Computed values

CrCdSTe in P3m1 | DFT (PBE) | total magnetic moment per atom 0.86 μB per atom